monoclinic Mn2MgCl6 [C2/m], neutral Cu interstitial defect, 36-atom cell, μi = μi(pure element) | r2SCAN+rVV10 (remark: not the ground state) | E_f 2.83 eV
GaAlSe3, sheet | HSE03 | calculated widest gap in the density of states around EF 2.522 eV | calculated energy separation between the highest filled and lowest empty states 2.522 eV
Ti5Ta [P-62m], (10-10) surface, 17.4 Å film | HSE06 hybrid DFT (remark: doubtful: it includes the strain energy of another functional's geometry) | γ_surf 1.96 J m-2
Nb4AlC2As [P-6m2], neutral Al-on-As antisite, 32-atom cell, from the pure elements | r2SCAN meta-GGA | E_f 1.21 eV